DFT results

* HfSe [I41md, #109], substitutional Pb on the Hf site (PbHf), 1 of 18 replaced: HSE calculated gap between filled and empty levels 0.000 eV
* SrMg6Ge2 [P4/mmm, #123]: HSE03 density of states within about 0.4 eV of the Fermi level 0.301 states/eV per atom
* La4Ti3O12 [R-3], Bi substituting for Ti (site 2 of 2), 1 in 6: vdW-DF-cx net spin moment of the cell 1 μB, largest spin moment on one atom 0.173 μB
* (001)-oriented CrIr4 surface [I4/m, #87], film thickness 3.8 Å: r²SCAN (remark: doubtful) mean distance to the nearest neighbour 2.578 Å, distance between the film's outermost nuclei 2.073 Å, shortest distance between two atoms 2.569 Å
* Bi6MoO12 [R-3, #148], substitutional S on the O site (SO) (next to 2 Bi), 1 of 24 replaced: GGA-PBEsol calculated widest gap near the Fermi level 1.610 eV, calculated gap between filled and empty levels 1.610 eV
* Mg2LaPt2 [P2/m, #10], substitutional In on the Mg site (InMg), 1 of 12 replaced: r²SCAN density of states within about 0.4 eV of the Fermi level 0.513 states/eV per atom
* Ta7Ni6 [R-3m, #166]: r²SCAN lattice constant a 4.895 Å, lattice constant c 26.78 Å
* Sr4Pd4Au4As4BiSb3 [I4mm]: SevenNet-0 (machine-learned potential) formation energy -0.61 eV/atom
* In4GaN5 [Imm2, #44], neutral H interstitial defect (H_i), 30 atoms per supercell: r²SCAN calculated gap between filled and empty levels 0.000 eV
* NaBTiO4 [I-4]: MACE-MPA-0 (machine-learned potential) (remark: without LO-TO splitting) highest zone-center phonon 877 cm-1
* MnFe3PtPd, (110) film, about 8 Å thick (on the ordered crystal's own axes), with Ni for the outermost Mn: vdW-DF2 (remark: doubtful) density of states within about 0.2 eV of the Fermi level 1.125 states/eV per atom, spin polarisation near the Fermi level -37.35 %, largest spin moment on one atom 2.807 μB
* Zr3AlC2 MAX phase, substitutional Ga on the Al site (GaAl), 1 of 6 replaced: HSE density of states within about 0.4 eV of the Fermi level 0.222 states/eV per atom
* (100)-oriented Sc2Cu2Sn surface [Cmmm, #65], film thickness 8.3 Å: HSE (remark: doubtful: it includes the strain energy of another functional's geometry) surface energy 1.59 J/m2
* K4PdAs2 [R-3m]: PET-OMAD-S (machine-learned potential) elastic constant C44 4.33 GPa, Poisson's ratio (Hill average) 0.334, longitudinal speed of sound in a polycrystal 2.981 km/s, transverse speed of sound in a polycrystal 1.488 km/s, elastic Debye temperature 151.8 K
* HfTa2C2 [Immm, #71]: WC density of states within about 0.2 eV of the Fermi level 0.297 states/eV per atom
* SrMg4Zn [Pmma], neutral Zn-on-Mg antisite (next to 2 Zn), 24-atom cell, from the pure elements: HSE (remark: doubtful: it includes the strain energy of another functional's geometry) formation energy -0.01 eV
* Li6UO6 [R-3m], (10-11) surface, 15.5 Å film: HSE ionization potential 5.72 eV
* VHf2NbC4 [P-1, #2], substitutional Cl on the C site (Cl_C) (next to 3 Hf, 1 Nb and 2 V), 1 of 16 replaced: r²SCAN density of states within about 0.4 eV of the Fermi level 0.291 states/eV per atom
* Co2Pt3Ni [P-3m1]: PET-OMat-S (machine-learned potential) volume 13.5 Å³/atom
* (110)-oriented HfZrMoZn surface [P4mm, #99], film thickness 9.5 Å: HSE work function 4.36 eV
* (110)-oriented Cu2O3 surface [Fdd2, #43], film thickness 3.7 Å: mBEEF calculated band gap 0.21 eV
* (010)-oriented Pd4AuSn surface [C2/m, #12], film thickness 7.9 Å: HSE density of states within about 0.2 eV of the Fermi level 0.371 states/eV per atom
* CrB-type SrGe: r²SCAN+SOC calculated band gap 0.00 eV
* LaAlTaNbO8 [P2, #3]: HSE06+BSE (remark: doubtful) binding energy of the lowest direct exciton 0.882 eV, energy of the lowest bright exciton 4.486 eV, refractive index at 589 nm with excitons 2.228
* (10-10)-oriented YCuIn surface [P-62m, #189], film thickness 19.3 Å: GGA-PBEsol work function 3.40 eV
* (100)-oriented Hf2Al surface [I4/mcm, #140], film thickness 16.9 Å: MS-PBEl calculated band gap 0.00 eV
* Hf2Nb3C2N3 [C2/m], (100) surface, 4.6 Å film: HSE calculated band gap 0.00 eV
* SnGe7C2 [I-4m2, #119]: PET-OMAD-S (machine-learned potential) elastic constant C44 50.51 GPa, Poisson's ratio (Hill average) 0.312, Vickers hardness (empirical estimate) 5.635 GPa, longitudinal speed of sound in a polycrystal 4.880 km/s, transverse speed of sound in a polycrystal 2.551 km/s, elastic Debye temperature 319.2 K
* (100)-oriented TaRu2Ge surface [I4/mmm, #139], film thickness 4.1 Å: HSE (remark: doubtful: it includes the strain energy of another functional's geometry) surface energy 2.49 J/m2
* MgCu5 [F-43m, #216], neutral Mg on the Cu site (MgCu) (6-fold site), 48-atom cell, Cu-rich growth conditions: SOGGA (remark: doubtful: it includes the strain energy of another functional's geometry) formation energy 0.28 eV
* Ca3La3Sn4 [Amm2, #38], substitutional Zr on the La site (ZrLa) (site 1 of 2), 1 of 9 replaced: HISS density of states within about 0.4 eV of the Fermi level 0.409 states/eV per atom
* (10-10)-oriented Sc4Ru3Ga surface [R-3m, #166], film thickness 6.5 Å: GGA-PBEsol surface energy 2.07 J/m2